Simulation summary

Calculations on Cd₄Zn₂SSe₅ in #156 with r2SCAN yield a hole mass (harmonic mean over directions) of 0.357 m_e.
Calculations on GeTiO4 in Cmmm with r2SCAN yield a density of 5.143 g/cm³, a mean distance to the nearest neighbour of 1.909 Å, a lattice constant a of 6.389 Å, a lattice constant b of 6.425 Å, a lattice constant c of 2.902 Å and a mean distance from the Ti site to its 6 nearest neighbours of 1.953 Å.